compound; space group; case; measured; method; calculated lowest direct bandgap [eV]
CaS; P6_3/mmc, #194; +1% strain along the [11-20] axis, no transverse cell relaxation; unstrained CaS (NaCl type, Fm-3m): smallest direct gap = 5.34 eV (single crystal, 2 K, direct gap at X point); HSE06; 3.962